An ordered monolayer of the alcohol C4H10O (R-OH → RO* + H*, R = butyl, H* on a surface anion) on uncovered (110) surface of TiO<sub>2</sub> with the rutile structure (2-molecule cell, 3.49 molecules/nm²) was studied in rev-vdW-DF2 (remark: this kind of calculation missed its lab check; sensitive to the slab's thickness; such tilts were far too large; protons moved, so the layer isn't quite the equation's product), where its average tilt of the tails away from the perpendicular to the surface equals 63.5 °.

An ordered monolayer of the phosphonic acid C8H19O3P (R-PO(OH)2 → RPO3H* + H*, R = octyl, H* on a surface anion) on bare tetragonal SrTiO3(001), SrO-ended (2-molecule cell, 2.2 molecules/nm²) was studied in rev-vdW-DF2 (remark: this kind of calculation missed its lab check; such tilts were far too large; protons moved, so the layer isn't quite the equation's product; includes a rearrangement of the surface), where its average tilt of the tails away from the perpendicular to the surface equals 78 °.